1. TiRh₃ (Pm-3m, No. 221): r2SCAN meta-GGA (remark: not checked against measurements) Ti s-state weight in the summed PDOS at EF 8 %, Ti p-state weight in the summed PDOS at EF 1 %, Ti d contribution to the projected density of states at the Fermi level 23 %, Rh s-state weight in the summed PDOS at EF 4 %, Rh p-state weight in the summed PDOS at EF 5 %, Rh d contribution to the projected density of states at the Fermi level 59 %